DFT results

## Ba4GeP (P4/mmm, no. 123)
DFT-r2SCAN results
average volume per atom: 40.4 Å3/atom

## Si6SnC2Ge3 (Fmm2, no. 42)
HSE12s results
hole conductivity effective mass (directional harmonic mean): 0.396 mₑ
G_VRH: 63.27 GPa
VRH-averaged elastic modulus E: 157.3 GPa
maximum zone-centre phonon frequency ω_max of the modelled cell: 731.5 cm-1
formation energy referenced to the Fmm2 phases of Si2CGe and Si2SnGe: 4.288 meV atom⁻¹
polycrystalline Poisson's ratio ν (Hill average): 0.243